Simulation summary

- β-diniobium nitride [P$\bar{3}$1m]: r2SCAN+rVV10 plasma frequency along a 3.58 eV, plasma frequency along b 3.58 eV, plasma frequency along c 4.50 eV, highest plasma frequency of any direction 4.50 eV
- Ba2Au7In12 [P-6], (0001) surface: r2SCAN meta-GGA surface energy 0.59 J/m²
- TmCuO2 [P3m1]: r2SCAN meta-GGA (remark: 4f moments left out) magnetic moment 0.00 μB per atom
- Sr$_{2}$TeF$_{2}$ [I4/mmm]: HSE06 hybrid DFT formation energy -3.20 eV per atom